Calculated properties

r²SCAN gives trigonal Fe2Co3Al (No. 164) a max. atomic moment of 3.00 μ_B, a magnetic polarization J of 1.70 T, a Fermi-level spin polarization magnitude of 100 % and an energy of the lowest non-ferromagnetic order relative to the ferromagnetic state of 141 meV per magnetic atom.

r2SCAN+U+rVV10 predicts that Co2P2O7 (C2/m) has a max. atomic moment of 2.63 μ_B, a magnetic polarization J of 0.00 T and an energy of the lowest non-ferromagnetic order relative to the ferromagnetic state of -3 meV per magnetic atom.

r²SCAN gives orthorhombic ZrMnSi (No. 62) a max. atomic moment of 3.23 μ_B, a magnetic polarization J of 0.00 T, a Fermi-level spin polarization magnitude of 0.00 % and an energy of the lowest non-ferromagnetic order relative to the ferromagnetic state of -71 meV per magnetic atom.

r²SCAN predicts that orthorhombic MnCoAs (No. 62) has a max. atomic moment of 3.69 μ_B, a magnetic polarization J of 0.90 T, a Fermi-level spin polarization magnitude of 7 % and an energy of the lowest non-ferromagnetic order relative to the ferromagnetic state of 31.3 meV per magnetic atom.

r²SCAN gives tetragonal Zr3Ir (No. 121) a max. atomic moment of 0.14 μ_B, a magnetic polarization J of 0.03 T, a Fermi-level spin polarization magnitude of 8 % and an energy of the lowest non-ferromagnetic order relative to the ferromagnetic state of 5 meV per magnetic atom.

r²SCAN predicts that MnCoB (Fmmm) has a max. atomic moment of 2.86 μ_B, a magnetic polarization J of 0.80 T, a Fermi-level spin polarization magnitude of 52 % and an energy of the lowest non-ferromagnetic order relative to the ferromagnetic state of -25 meV per magnetic atom.

r2SCAN+U gives monoclinic TlCr3O8 (No. 12) a max. atomic moment of 2.30 μ_B, a magnetic polarization J of 0.00 T and an energy of the lowest non-ferromagnetic order relative to the ferromagnetic state of -6 meV per magnetic atom.

r²SCAN gives orthorhombic Cr3Ir7 (No. 38) a max. atomic moment of 2.31 μ_B, a magnetic polarization J of 0.00 T and a Fermi-level spin polarization magnitude of 0.00 %.